Calculations on intermetallic Ba$_4$IrCuZn$_2$(11$\bar{2}$0) surface (P$\bar{6}$m2, hexagonal) (6.6 Å thick film) with HSEsol (remark: doubtful: it includes the strain energy of another functional's geometry) yield an E$_{surf}$ of 0.56 J/m². With BLYP, we obtain for LaNiAu2 (Cmcm) a near-Fermi-level density of states (DOS, window half-width ≈ 0.2 eV) of 0.520 states/eV per atom.